- CaPdSi3 (I4mm): r²SCAN formation energy per atom -0.5 eV atom⁻¹
- BaRuGe3(112) (I4mm, No. 107): r²SCAN surface energy σ 0.8 J/m2